Calculated properties

compound & space group & case & functional & lowest zone-center optical phonon frequency (negative if imaginary) [cm^-1] \\
\hline
SnSi$_{4}$Ge$_{5}$ & I$\bar{4}$ & - & GFN1-xTB (tight binding) & 72.40 \\
Sn$_{5}$Ge$_{4}$C & R3m & - & SevenNet-l3i5 (machine-learned potential) & 26.18 \\
HfAg$_{3}$ & Pm$\bar{3}$m & - & LDA & 82.67 \\
B2 ruthenium aluminide & Pm$\bar{3}$m & uniaxial [001] strain of -3% & PET-OMAD-S (machine-learned potential) & 317.5 \\